DFT results

1. As3Ca2PSn2 [C2], (22-1) facet: r²SCAN+rVV10 (remark: perhaps lowered by a distortion) surface energy per unit area 0.7 J/m^2
2. Pd6ScSn [P4/mmm]: r²SCAN ΔE_f -0.7 eV/atom
3. Ag7KRh8S16 [Cm]: r²SCAN calculated density 5.69 g/cm3, energy relative to competing phases 14 meV atom⁻¹, crystal binding energy relative to isolated atoms 4.00 eV/atom
4. PdYZn [Pnma], (100) facet: r²SCAN+rVV10 surface energy per unit area 1.6 J/m^2
5. Cd2MgSe2Te [Cmc2_1], (010) facet: r²SCAN+rVV10 IP 6.1 eV
6. C3Y4 [I-43d]: r²SCAN γ (most stable face and termination) 1.29 J/m^2
7. CaCu2Si [Pnma], (110) facet: r²SCAN (remark: on (110), O next to Ca, H to Cu) r²SCAN barrier height ΔE‡ for dissociating adsorbed H2O 0.50 eV, r2SCAN transition-state energy for H2O dissociation -0.474 eV
8. Nb2O8ZnZr [P2]: HSE calculated min. direct gap 4.92 eV, calculated E_gap with SO coupling 4.85 eV
9. C2N4Ti9 [P-3c1]: r²SCAN elongation of the equilibrium morphology 1, flatness of the equilibrium crystal shape 1.003, surface area fraction of the dominant form on the equilibrium crystal shape 51 %, weighted surface energy of the Wulff shape 2.31 J/m^2, nanoparticle formation energy (size 5 nm) -1.131 eV/atom, sphericity of the Wulff shape 0.96
10. BGaO4Pb [Pnma]: HSE calculated band gap 4.4 eV
11. Fe3CrV4O16 [P2/m], element: O: r²SCAN+U energy to create one oxygen vacancy on a crystal facet 2.99 eV
12. Ni3GeTe2 [P63/mmc]: r²SCAN+rVV10 exfoliation energy (E_exf) 30.03 meV/Å^2
13. Al12Fe7 [P-1]: GGA-PBEsol calculated density 4.77 g/cm3, energy relative to competing phases 45 meV atom⁻¹, DOS at E_F 0.61 per eV per atom
14. LaIn2Te4 [R-3m]: rev-vdW-DF2 V/N 38 Å³/atom
15. BaCuSiSr [R3m], elements: metals: GGA-PBEsol energy cost of the most favourable interchange of two atoms of different species 0.05 eV
16. NpO6Ti2 [C2/m], (20-1) facet: r²SCAN (remark: on (20−1), C next to Ti, H to O and Ti) energy barrier for dissociating gaseous CH4 on the surface (r²SCAN) 1.237 eV, r²SCAN barrier height ΔE‡ for dissociating adsorbed CH4 1.34 eV, r2SCAN transition-state energy for CH4 dissociation 1.24 eV